DFT results

tetragonal Zr2CuSb3 [P-4m2] was studied in DFT-r2SCAN, where its elastic shear modulus equals 48 GPa and its E equals 123 GPa.